First-principles data

r²SCAN+U predicts that CuLaNi₄O₂₄Sr₆Te₄ (space group P1̄) has a largest atom-resolved magnetic moment of 1.71 μ_B, a magnetization of 0.00 T and an energy advantage of parallel spin alignment over the best alternative arrangement of -18 meV per magnetic atom.
r2SCAN predicts that the (001) surface of TlMg11Se8S4 (space group P1) has a surface energy γ of 0.5 J m⁻².